Within ωB97M-V//ωB97X-D3(BJ), gaseous AlH(nPr) (name: hydrido(propyl)aluminium) is found to have an adiabatic IE of 6.08 eV.